Computed values

When CaAg₂Au₃ (space group R3m, #160) is calculated with hybrid DFT (HSE06), the theoretical band gap is 0.00 eV.
When Nb₂W₅ (space group R3̄m, #166) ((0001) in-plane biaxial strain of +1%) is calculated with hybrid DFT (HSE06), the theoretical band gap is 0.00 eV.
When RhPdZnGa (space group F4̄3m, #216) is calculated with hybrid DFT (HSE06), the theoretical band gap is 0.00 eV.
We ran MACE-MPA-0 (machine-learned potential) on Cd3SnSe4 (space group I-42m) (+1% uniaxial strain along [100]) and found that its lowest optical phonon at the zone centre (negative if imaginary) is 27.63 cm⁻¹.
When RbAgTiF₆ (space group P312, #149) is calculated with DFT (PBEsol), the volume is 18.8 Å³ per atom.
We ran r²SCAN+rVV10+SOC on ScTi₂B₄ (space group Immm, #71) and found that its volume is 10.3 Å³ per atom.
When K3AlP2 (space group Ibam) is calculated with DFT (PBEsol), the lowest optical phonon at the zone centre (negative if imaginary) is 65.59 cm⁻¹.
We ran SevenNet-0 (machine-learned potential) on TiAuAl₂ (space group P4/mmm, #123) and found that its lowest optical phonon at the zone centre (negative if imaginary) is 92.71 cm⁻¹.
When BaFe₂Si₂N (space group I4/mmm, #139) is calculated with r²SCAN+rVV10, the volume is 15.8 Å³ per atom.
We ran PET-OMat-S (machine-learned potential) on Cu₂GeS₄ (space group I4̄2m, #121) (remark: without LO-TO splitting) and found that its highest zone-center phonon is 354 cm⁻¹.
When Cs₂Na₂OAt₂ (space group I4/mmm, #139) is calculated with r²SCAN+D3(BJ), the volume is 36.0 Å³ per atom.
We ran hybrid DFT (HSE06) on V₂SiMoC₄ (space group P3m1, #156) ((0001) in-plane biaxial strain of -0.5%) and found that its theoretical band gap is 0.00 eV.
We ran hybrid DFT (HSE06) on CsAgTe (space group P6₃/mmc, #194) and found that its theoretical smallest direct gap is 1.364 eV.
When BaPdPbSi2 (space group I4mm) is calculated with SevenNet-l3i5 (machine-learned potential), the bulk modulus is 58 GPa.
We ran MVS on BeCuGaSe3 (space group Cm) (remark: doubtful) and found that its hole mass (harmonic mean over directions) is 0.962 m_e.
We ran PET-OMAD-S (machine-learned potential) on Au₃AlRh₂S₆ (space group C2/m, #12) and found that its volume is 18.5 Å³ per atom.